Sr2FeTaO6 (P2_1/c) by r2SCAN+U → Fe 3d PDOS per atom integrated over occupied states 5.6, barycentre of the filled part of the Fe 3d band referenced to the valence band edge E_v -5.51 eV, Ta 5d PDOS per atom integrated over occupied states 2.4, barycentre of the filled part of the Ta 5d band referenced to the valence band edge E_v -3.68 eV, O 2p PDOS per atom integrated over occupied states 5.1, barycentre of the filled part of the O 2p band referenced to the valence band edge E_v -2.20 eV
Mn6Ge2CN (P-4m2) by r2SCAN → C 2p PDOS per atom integrated over occupied states 3.7, occupied C 2p band center relative to the Fermi level -4.61 eV, N 2p PDOS per atom integrated over occupied states 4.4, occupied N 2p band center relative to the Fermi level -6.12 eV
ScZrGa (I4mm) by r2SCAN → Sc 3d PDOS per atom integrated over occupied states 1.8, occupied Sc 3d band center relative to the Fermi level -1.29 eV, Zr 4d PDOS per atom integrated over occupied states 3.1, occupied Zr 4d band center relative to the Fermi level -1.42 eV, Ga 4s PDOS per atom integrated over occupied states 1.2, occupied Ga 4s band center relative to the Fermi level -6.57 eV
La2Ti3VO10 (C222) by r2SCAN+U → V 3d PDOS per atom integrated over occupied states 3.3, occupied V 3d band center relative to the Fermi level -2.88 eV, O 2p PDOS per atom integrated over occupied states 4.9, occupied O 2p band center relative to the Fermi level -5.45 eV
La6As2PTe3 (C2/m) by r2SCAN+rVV10 → La 5d PDOS per atom integrated over occupied states 2.0, La 4f PDOS per atom integrated over occupied states 0.2, occupied La 4f band center relative to the Fermi level -2.27 eV, As 4s PDOS per atom integrated over occupied states 1.5, occupied As 4s band center relative to the Fermi level -10.55 eV, As 4p PDOS per atom integrated over occupied states 3.8
Na2CS3 (sodium trithiocarbonate) (C2/c) by r2SCAN → C 2p PDOS per atom integrated over occupied states 3.1, S 3p PDOS per atom integrated over occupied states 4.6, barycentre of the filled part of the S 3p band referenced to the valence band edge E_v -2.46 eV
GeTaF7 (P2_1) by r2SCAN+rVV10 → Ge 4s PDOS per atom integrated over occupied states 1.8, barycentre of the filled part of the Ge 4s band referenced to the valence band edge E_v -3.12 eV, Ge 4p PDOS per atom integrated over occupied states 0.8, barycentre of the filled part of the Ge 4p band referenced to the valence band edge E_v -3.62 eV, Ta 5d PDOS per atom integrated over occupied states 2.0, barycentre of the filled part of the Ta 5d band referenced to the valence band edge E_v -5.06 eV
Ti2AlB6 (P6/mmm) by r2SCAN → Ti 3d PDOS per atom integrated over occupied states 2.8, occupied Ti 3d band center relative to the Fermi level -3.02 eV, Al 3p PDOS per atom integrated over occupied states 1.4, occupied Al 3p band center relative to the Fermi level -8.33 eV, B 2p PDOS per atom integrated over occupied states 2.7, occupied B 2p band center relative to the Fermi level -5.26 eV
BaAu (Cmcm) by r2SCAN → Ba 5p PDOS per atom integrated over occupied states 6.0, occupied Ba 5p band center relative to the Fermi level -14.30 eV, Au 5d PDOS per atom integrated over occupied states 9.8, occupied Au 5d band center relative to the Fermi level -4.61 eV
Sr2ZnSbO6 (I4/m) by r2SCAN → O 2p PDOS per atom integrated over occupied states 5.2, occupied O 2p band center relative to the Fermi level -1.87 eV
SmAgPb (P6_3mc) by r2SCAN → Sm 5d PDOS per atom integrated over occupied states 2.1, occupied Sm 5d band center relative to the Fermi level -2.34 eV, Ag 4d PDOS per atom integrated over occupied states 9.7, occupied Ag 4d band center relative to the Fermi level -5.39 eV, Pb 6s PDOS per atom integrated over occupied states 1.5, occupied Pb 6s band center relative to the Fermi level -9.28 eV
ZnNiGaO4 (C2/c) by r2SCAN+U → Zn 3d PDOS per atom integrated over occupied states 9.9, barycentre of the filled part of the Zn 3d band referenced to the valence band edge E_v -4.93 eV, Ni 3d PDOS per atom integrated over occupied states 8.1, barycentre of the filled part of the Ni 3d band referenced to the valence band edge E_v -3.54 eV, Ga 4s PDOS per atom integrated over occupied states 0.5, barycentre of the filled part of the Ga 4s band referenced to the valence band edge E_v -6.27 eV
La4Bi3N2 (C2/m) by r2SCAN+rVV10 → La 5d PDOS per atom integrated over occupied states 1.8, occupied La 5d band center relative to the Fermi level -2.28 eV, La 4f PDOS per atom integrated over occupied states 0.2, occupied La 4f band center relative to the Fermi level -1.49 eV, Bi 6s PDOS per atom integrated over occupied states 1.7, occupied Bi 6s band center relative to the Fermi level -10.06 eV
Cs2PtI2Br4 (I4/mmm) by r2SCAN+rVV10 → Cs 5p PDOS per atom integrated over occupied states 6.0, barycentre of the filled part of the Cs 5p band referenced to the valence band edge E_v -7.04 eV, Pt 5d PDOS per atom integrated over occupied states 8.4, barycentre of the filled part of the Pt 5d band referenced to the valence band edge E_v -3.59 eV, I 5p PDOS per atom integrated over occupied states 5.3, barycentre of the filled part of the I 5p band referenced to the valence band edge E_v -1.30 eV
LiFeMoO4Cl (P2_1/m) by r2SCAN+U → Fe 3d PDOS per atom integrated over occupied states 6.1, barycentre of the filled part of the Fe 3d band referenced to the valence band edge E_v -3.37 eV, Mo 4d PDOS per atom integrated over occupied states 3.4, barycentre of the filled part of the Mo 4d band referenced to the valence band edge E_v -5.50 eV, O 2p PDOS per atom integrated over occupied states 4.9, barycentre of the filled part of the O 2p band referenced to the valence band edge E_v -3.96 eV
A-site-ordered perovskite LaCu3Fe4O12 by r2SCAN+U → La 5d PDOS per atom integrated over occupied states 1.2, barycentre of the filled part of the La 5d band referenced to the valence band edge E_v -3.22 eV, La 4f PDOS per atom integrated over occupied states 0.2, barycentre of the filled part of the La 4f band referenced to the valence band edge E_v -2.12 eV, Cu 3d PDOS per atom integrated over occupied states 9.0, barycentre of the filled part of the Cu 3d band referenced to the valence band edge E_v -2.77 eV